oxygen-vacancy–nitrogen complex near the interface of an amorphous Al2O3 film on amorphous InGaZnO4, within non-crystalline Al2O3, 0.6 Å from interface no. 1 by DFT-r2SCAN (remark: one site in one model; shallow levels aren't counted; the passivant doesn't stay bonded at the defect; includes a wider rearrangement of the stack; a more oxidized form may be more stable; its depth differs with its charge) → energetically favored charge state with the Fermi level at the top of the valence band of amorphous InGaZnO4 5 e
an O vacancy with added H near the interface of amorphous HfO2 on amorphous InGaZnO4, 2.0 Å into the amorphous InGaZnO4 from interface 2 by HISS (remark: one site in one model; shallow levels aren't counted; the passivant doesn't stay bonded at the defect; includes a wider rearrangement of the stack; its depth differs with its charge) → energetically favored charge state with the Fermi level at the top of the valence band of amorphous InGaZnO4 3 e, q at EF = E_CBM of amorphous InGaZnO4 1 e
V_O with 2 N substituting for 2 adjacent O, near the amorphous SiO2/amorphous InGaZnO4 interface, within non-crystalline InGaZnO4, 1.3 Å from interface no. 1 by TASK (remark: one site in one model; shallow levels aren't counted; the defect moves or rebonds away from this site; includes a wider rearrangement of the stack; a more oxidized form may be more stable) → energetically favored charge state with the Fermi level at the top of the valence band of amorphous InGaZnO4 6 e